First-principles data

BaPd2P2 [P4/mmm, No. 123]
functional: r²SCAN
calculated density: 6.53 g/cm3
atomisation energy per atom: 4.31 eV/atom
density of states at the Fermi level: 0.20 per eV per atom